First-principles data

compound & symmetry & system & functional & result \\
\hline
orthorhombic Rh1 S6 Sc3 & Fdd2 & - & r²SCAN+rVV10 & formation energy per atom -1.8 eV per atom \\
chalcopyrite MgSnAs$_{2}$ (110) surface & - & - & RPBE & energy of hydrogen adsorption with the revised Perdew–Burke–Ernzerhof (RPBE) functional 0.02 eV \\
triclinic O4 Pt1 Zn2 & P1 & $\mathrm{Pt_{Zn}}$ center & the study of a defect (r²SCAN, against HSE06's band edges) & defect formation energy at mid-gap under the most favorable growth conditions 0.74 eV \\
tetragonal Be1 Sb2 Si1 & I$\bar{4}$2d & - & HSE & calculated minimum direct band gap 1.33 eV; calculated density 4.79 g/cm^3 \\
tetragonal Be3 Ca2 F12 O4 S1 Sr2 & P$\bar{4}$ & - & HSE & calculated minimum direct band gap 8.75 eV \\
tetragonal Ba4 O1 Zn2 & P4/nmm & - & r²SCAN & calculated density 4.24 g/cm^3; signed distance to the hull of all other phases (positive above) 147 meV per atom; cohesion energy 2.75 eV per atom; DOS(E$_{F}$) 0.63 per eV per atom \\
BaCaO2 & Pnma & - & r²SCAN0 & net magnetic moment μ 0.0 μB per atom \\
orthorhombic Ba1 Ca1 H1 Lu1 O3 & Pnma & - & HSE & calculated energy gap 4.8 eV \\
orthorhombic F2 Ge1 & P2$_{1}$2$_{1}$2$_{1}$ & - & r²SCAN & net magnetic moment μ 0.0 μB per atom \\
orthorhombic Ga1 Li1 Te2 & Pna2$_{1}$ & - & r²SCAN+rVV10 & bulk modulus K 31 GPa \\
tetragonal ordered Ge$_{0.2}$Si$_{0.8}$C & I$\bar{4}$ & - & r²SCAN & rigidity modulus 194 GPa; modulus of elasticity 450 GPa \\
tetragonal Al3 Fe1 Mn3 Zn1 (110) surface & P4mm & - & r²SCAN & specific surface energy 1.7 J/m² \\